DFT (r2SCAN) gives the (11-20) face of rhombohedral Co2Rh3Ru3 in No. 166 (d_slab = 6.6 Å) a total magnetic moment per atom of 0.71 μ_B/atom. DFT (PBEsol) predicts that W2MoCo3 in Pmm2 (remark: without LO-TO splitting) has a highest Γ-point phonon frequency of 251 cm-1.